{"formula": "hydroxylated wurtzite ZnO(0001), with 5.6 bridging OH per nm², after adsorbing 5.5 HF per nm²", "case": "1.08 nm² cell", "xc": "r²SCAN+rVV10", "remark": "a rebuilt layer, which a real surface needn't reach; from a provisional projection; the polar slab has an unscreened field", "mean F-Zn ICOHP for added F bonded to 1 Zn [eV]": -1.82, "average covalent bond order ICOBI between F and Zn for newly added F bonded to 1 Zn": 0.21}